First-principles data

Within HSE06 on r²SCAN geometries, an O atom (neighbours Ga at 1.85 Å (which has 4 O), Zn at 1.86 Å (2 O), Ga at 1.87 Å (4 O); 3.16 Å from the defect) at an O vacancy (charge +1; the missing O was bonded to 2 Ga and 2 Zn; nearest metals Zn at 1.8 Å, Ga at 2.1 Å, Ga at 2.4 Å, Zn at 2.6 Å and Ga at 3.1 Å) in low-density amorphous structure of InGaZnO4 at 5.53 grams per cubic centimetre (remark: a learned potential made the glass; this form is never the stable one in HSE06) is found to have a net s spin on the atom (in its PAW sphere) of 0.009 electrons and a net p spin on the atom (in its PAW sphere) of 0.092 electrons.